First-principles data

Calculations on a neutral Ga vacancy in CuAu-ordered Ga2SbAs (space group P-4m2) (32-atom cell, from the pure elements) with PET-OMAD-S (machine-learned potential) yield a defect formation energy of 2.07 eV.
Calculations on a Bi_Ge center in ZrGeO4 (space group P4/nbm) (1 out of 4) with DFT-PBE (remark: doubtful: it includes the strain energy of another functional's geometry) yield a substitution energy of 3.08 eV.
With DFT-PBE, we obtain for GaAlP2 (space group Pmn2_1) (remark: doubtful: it includes the strain energy of another functional's geometry) an energy of formation of -0.53 eV/atom.
Calculations on a nanosheet of Al2SeS (space group P6_3mc) (N = 2 layers) with PBE+D3(BJ) yield a mean distance to the nearest neighbour of 2.385 Å, a height between the outermost atoms of 12.85 Å and a mean spacing of the layers of 8.028 Å.
Calculations on a PdNiSi2(010) slab (space group Pmc2_1) (d_slab = 11.9 Å) with DFT (LDA) yield a density of states within about 0.2 eV of the Fermi level of 0.471 states/eV per atom.
With DFT-PBE, we obtain for Sc2AlN3 (space group P2_1/m) (remark: doubtful) a mean electron mass of 0.31 m_e.
With DFT-PBEsol, we obtain for CdHgTe2 (space group P-4m2) an energy of mixing from HgTe and CdTe in the F-43m structure of 4.658 meV/atom.
With optB88-vdW, we obtain for a V_Sr^0 center (next to 12 Sr) in BaSr4 (space group R-3m) (supercell of 35 atoms, under strontium-rich conditions) (remark: doubtful: it includes the strain energy of another functional's geometry) a defect formation energy of 1.63 eV.
With SCAN, we obtain for TaNbC2 (space group P-6m2) a density of states at the Fermi level of 0.412 states/eV per atom and a mean Fermi velocity of 6.556 10⁵ m/s.
Calculations on a neutral Li interstitial in BaZnPF (space group P4/nmm) (32-atom cell, from the pure elements) with SevenNet-l3i5 (machine-learned potential) yield a defect formation energy of -0.07 eV.
With DFT-PBEsol, we obtain for a rock-salt PbSe(110) slab (d_slab = 8.7 Å) an ionization energy of 4.77 eV.
Calculations on a V_In^0 center in Sc2InAlN4 (space group Pmm2) (supercell size: 32 atoms, reference: pure elements) with PET-OMat-S (machine-learned potential) yield a defect formation energy of 4.08 eV.
With MACE-MPA-0 (machine-learned potential), we obtain for a neutral Se vacancy in Mo2SeTe3 (space group P3m1) (24-atom cell, from the pure elements) (remark: doubtful: it includes the strain energy of another functional's geometry) a defect formation energy of 2.84 eV.
Calculations on a nanosheet of PtSTe with HSE06@PBE yield a calculated band gap of 1.43 eV.
Calculations on an Al2NP(11-20) slab (space group P3m1) (d_slab = 7.0 Å) with hybrid DFT (HSE06) yield an electron affinity of 3.44 eV.
With PBE0@PBE, we obtain for the (11-20) surface of SrCaSTe (space group R3m) (8.8 Å film) an ionization energy of 5.30 eV.